First-principles data

Calculations on Mn6Fe7 (space group R-3m) with DFT-r2SCAN (remark: metallic, and in good metals electrons carry most of the heat) yield a bulk over shear modulus of 1.41, a longitudinal sound speed of 5.64 km/s, a transverse sound speed of 3.41 km/s, a mean sound speed of 3.77 km/s, a Debye temperature of 479 K and a minimum lattice thermal conductivity of 1.3 W/(m K).
Calculations on YBi(BO3)2 (space group R-3) with DFT-r2SCAN yield a bulk over shear modulus of 2.64, a longitudinal sound speed of 6.14 km/s, a transverse sound speed of 3.08 km/s, a mean sound speed of 3.46 km/s, a Debye temperature of 444 K and a minimum lattice thermal conductivity of 1.3 W/(m K).
With DFT-r2SCAN, we obtain for Sc11Nb3O24 (space group P1) a bulk over shear modulus of 2.36, a longitudinal sound speed of 8.00 km/s, a transverse sound speed of 4.17 km/s, a mean sound speed of 4.66 km/s, a Debye temperature of 618 K and a minimum lattice thermal conductivity of 1.8 W/(m K).
Calculations on TlAg(CO3)2 (space group R-3) with DFT-r2SCAN yield a bulk over shear modulus of 3.74, a longitudinal sound speed of 4.20 km/s, a transverse sound speed of 1.86 km/s, a mean sound speed of 2.10 km/s, a Debye temperature of 271 K and a minimum lattice thermal conductivity of 0.83 W/(m K).
With r2SCAN+rVV10, we obtain for KCaCl3 (space group Pm-3m) a bulk over shear modulus of 1.98, a longitudinal sound speed of 4.83 km/s, a transverse sound speed of 2.65 km/s, a mean sound speed of 2.96 km/s, a Debye temperature of 283 K and a minimum lattice thermal conductivity of 0.58 W/(m K).
With r2SCAN+rVV10, we obtain for Cs2SeI4 (space group I4/mmm) a bulk over shear modulus of 1.70, a longitudinal sound speed of 2.06 km/s, a transverse sound speed of 1.18 km/s, a mean sound speed of 1.31 km/s, a Debye temperature of 106 K and a minimum lattice thermal conductivity of 0.18 W/(m K).
Calculations on VNi2Rh6 (space group C2/m) with DFT-r2SCAN (remark: metallic, and in good metals electrons carry most of the heat) yield a bulk over shear modulus of 1.97, a longitudinal sound speed of 6.10 km/s, a transverse sound speed of 3.36 km/s, a mean sound speed of 3.74 km/s, a Debye temperature of 474 K and a minimum lattice thermal conductivity of 1.3 W/(m K).
Calculations on CsLiBaP2O7 (space group P21/c) with DFT-r2SCAN yield a bulk over shear modulus of 1.91, a longitudinal sound speed of 4.08 km/s, a transverse sound speed of 2.27 km/s, a mean sound speed of 2.52 km/s, a Debye temperature of 295 K and a minimum lattice thermal conductivity of 0.74 W/(m K).